{"formula": "Ag4Cu2F9", "sg": "C2/c", "xc": "r²SCAN+U", "Cu local moment [Bohr magnetons]": 0.78}
{"formula": "RbNpO3", "sg": "Pm-3m", "xc": "r²SCAN", "Np local moment [Bohr magnetons]": 1.84, "O local moment [Bohr magnetons]": -0.07}